{"formula": "Y8GaAl2", "sg": "P-1", "case": "neutral Ga interstitial, 33-atom cell", "xc": "DFT-r2SCAN", "density of electronic states g(E) within roughly 0.4 eV on either side of the Fermi level [states/eV per atom]": 0.900}
{"formula": "CaPdCuZn", "sg": "R3m", "case": "Sr substituting for Ca, 1 in 8", "xc": "r²SCAN+SOC", "density of electronic states g(E) within roughly 0.4 eV on either side of the Fermi level [states/eV per atom]": 0.395}
{"formula": "Y3Rh4In7", "sg": "P-1", "case": "neutral Rh-on-In antisite (site 2 of 4), supercell size: 28 atoms", "xc": "DFT-HSE06", "density of electronic states g(E) within roughly 0.4 eV on either side of the Fermi level [states/eV per atom]": 0.458}
{"formula": "Pt2Au13", "sg": "P-1", "case": "neutral Pt interstitial, supercell size: 30 atoms", "xc": "DFT-PBEsol", "density of electronic states g(E) within roughly 0.4 eV on either side of the Fermi level [states/eV per atom]": 0.372}
{"formula": "LaCu2GeSi", "sg": "I4mm", "case": "neutral Cu-on-La antisite, 25-atom cell", "xc": "r²SCAN+SOC", "density of electronic states g(E) within roughly 0.4 eV on either side of the Fermi level [states/eV per atom]": 0.318}
{"formula": "Cr2Hf2C3", "sg": "R3m", "case": "Sc dopant on a Hf site (3-fold site), 25% Sc substitution", "xc": "DFT-r2SCAN", "density of electronic states g(E) within roughly 0.4 eV on either side of the Fermi level [states/eV per atom]": 0.283, "near-E_F spin polarization [%]": 24.44, "total magnetization of the cell [Bohr magnetons]": 8.973, "largest on-site spin moment [Bohr magnetons]": 2.411}
{"formula": "Cr3Si-type Mo3Sn", "case": "Na dopant on a Sn site, 1-in-8 replacement", "xc": "DFT-HSE06", "density of electronic states g(E) within roughly 0.4 eV on either side of the Fermi level [states/eV per atom]": 0.448}
{"formula": "Ti3Ni4", "sg": "R-3", "xc": "HSEsol", "density of electronic states g(E) within roughly 0.4 eV on either side of the Fermi level [states/eV per atom]": 0.505}